RPBE at r²SCAN's lattice gives a vacancy of O next to interstitial H in cubic Y2O3 (Ia-3) (charge -1, C1 symmetry) an average distance between the defect H atom and 4 neighboring Y atoms of 2.299 Å.